DFT results

formula	space group	system	functional	remark	surface energy [J/m2]
VNi2Ga	P4/mmm	(110) surface, 5.6 Å film	r2SCAN	-	1.96
Ba-Mg-Ag-Ga compound BaMgAgGa	R3m, no. 160	(11-20) facet, 4.7 Å slab	LDA	doubtful: it includes the strain energy of another functional's geometry	0.83
Ca-Sc-Cu-Ga compound CaScCu2Ga2	P-3m1, no. 164	(11-20) facet, 8.6 Å slab	r²SCAN+D3(BJ)-ATM	-	1.67
Cr-Pd compound CrPd4	I4/m, no. 87	(001) facet, 5.8 Å slab	r2SCAN	not the ground state	1.72
Pt-Pd-Zn compound Pt4PdZn5	P4/mmm, no. 123	(101) facet, 11.2 Å slab	HSE06	doubtful: it includes the strain energy of another functional's geometry	1.77
CoTi2S4	C2/m	(100) surface, 11.0 Å film	PBEsol	-	2.69
Ca2Zn3Ge (calcium zinc germanide)	Pmc2_1, no. 26	(110) facet, 7.6 Å slab	HISS	doubtful: it includes the strain energy of another functional's geometry	1.16
ordered Rb0.4Na0.6Br(010) surface	C2/m, no. 12	6.7 Å slab	LDA	doubtful: it includes the strain energy of another functional's geometry	0.36
LaCuCoP2 (lanthanum copper cobalt phosphide)	I-4m2, no. 119	(100) facet, 3.9 Å slab	PBEsol	-	1.31
Co-In compound CoIn	P6/mmm, no. 191	(10-10) facet, 10.4 Å slab	PBEsol	-	1.54
BaPdO3	P63mc	(11-20) surface, 11.3 Å film	r2SCAN	-	0.72
Cu5Zn2Al	I4/mmm	(100) surface, 9.3 Å film	PET-MAD-S 1.6 (machine-learned potential)	-	1.61
AuBiAs (gold bismuth arsenide)	P2_13, no. 198	(001) facet, 6.6 Å slab	PBEsol	-	0.52
InTe	I4/mcm	(101) surface, 10.8 Å film	MS2	doubtful: it includes the strain energy of another functional's geometry	0.42
Pb2Cd2SnSe5 (lead cadmium tin selenide)	R-3m, no. 166	(11-20) facet, 8.4 Å slab	r2SCAN	-	0.27
MgHg2ZnS4	R3m	(11-20) surface, 4.0 Å film	r2SCAN	-	0.26
Sc-Hf-Cu compound Sc4HfCu5	P4/mmm, no. 123	(110) facet, 9.0 Å slab	PBEsol	-	1.49
Ta-Pd compound Ta3Pd	Cmmm, no. 65	(010) facet, 11.0 Å slab	HSE06	doubtful: it includes the strain energy of another functional's geometry	2.47
Pd-Ag compound Pd2Ag5	C2/c, no. 15	(001) facet, 7.3 Å slab	EAM (force field)	-	1.30
ordered W0.5Mo0.5Al(110) surface	P4mm, no. 99	4.6 Å slab	HSE03+SOC	doubtful: it includes the strain energy of another functional's geometry	1.89
Ag2SiSeTe2	Cmc21	(010) surface, 3.7 Å film	HISS	doubtful: it includes the strain energy of another functional's geometry	0.18
Sr2CoReO6	P21/c	(010) surface, 8.3 Å film	r²SCAN+rVV10	not the ground state; doubtful: it includes the strain energy of another functional's geometry	1.50
Be2Hf	P6/mmm	(11-20) surface, 5.6 Å film	r2SCAN	-	2.68
Zr3B4 (zirconium boride)	Immm, no. 71	(010) facet, 8.8 Å slab	PBEsol	-	3.27
Hf-Zr-Ru-Rh compound HfZrRuRh	F-43m, no. 216	(110) facet, 4.6 Å slab	HISS+SOC	doubtful: it includes the strain energy of another functional's geometry	1.91
ZnAlSbTe(11-20) surface	R3m, no. 160	8.7 Å slab	LDA	doubtful: it includes the strain energy of another functional's geometry	0.60
MgAl2GeO6(010) surface	C2/c, no. 15	10.2 Å slab	MACE-MPA-0 (machine-learned potential)	-	1.35
Ga5NP3As(11-20) surface	R3m, no. 160	5.6 Å slab	PET-OMAD-S+D3(BJ) (machine-learned potential)	-	1.01
NbCoB2 (niobium cobalt boride)	Pnma, no. 62	(010) facet, 4.7 Å slab	HISS	doubtful: it includes the strain energy of another functional's geometry	3.69
Ag-Cu-Al compound Ag4CuAl3	P2/m, no. 10	(110) facet, 9.8 Å slab	MACE-MPA-0 (machine-learned potential)	-	0.71
V3B4 (vanadium boride)	Immm, no. 71	(010) facet, 7.5 Å slab	PBEsol	-	4.50
Au-Sn compound AuSn	Pnma, no. 62	(100) facet, 17.3 Å slab	TM	doubtful: it includes the strain energy of another functional's geometry	0.89